First-principles data

According to PBEsol, the (100) surface of Ta4Mo (I4/m) (7.3 Å film) has a work function φ of 4.07 eV.
At the r2SCAN+D3(BJ) level, the (001) Sr₂Sn surface (Pnma) (slab thickness = 5.0 Å) shows a work function φ of 1.95 eV.
According to r²SCAN, the (101) Zr₄CuGa surface (P4/mcc) (slab thickness = 8.1 Å) has a work function φ of 3.52 eV.
At the PBEsol level, the (11-20) surface of Ti2WMoC4 (R3m) (6.1 Å film) shows a work function φ of 4.23 eV.
At the PBEsol level, the (100) Y₂Al₃Si₂ surface (C2/m) (slab thickness = 14.9 Å) shows a work function φ of 3.72 eV.
According to PBEsol, the (010) WAs₂ surface (Cmc2₁) (slab thickness = 11.7 Å) has a work function φ of 4.85 eV.
According to r²SCAN, the (10-10) surface of RuCo3 (P-3m1) (4.4 Å film) has a work function φ of 4.83 eV.
According to HSE06, the (001) ScPdGa surface (Pnma) (slab thickness = 7.5 Å) has a work function φ of 4.32 eV.
At the PBEsol level, the (010) V₃Al surface (Cmmm) (slab thickness = 8.5 Å) shows a work function φ of 4.65 eV.
According to PBEsol, the (100) LaRh₂Si₂N surface (I4/mmm) (slab thickness = 6.0 Å) has a work function φ of 3.97 eV.
At the r²SCAN level, the (010) TiTa₂Mo surface (Immm) (slab thickness = 4.6 Å) shows a work function φ of 4.60 eV.
At the r2SCAN+SOC level, the (110) surface of Sc2ZrPd (P4/mmm) (9.3 Å film) shows a work function φ of 3.47 eV.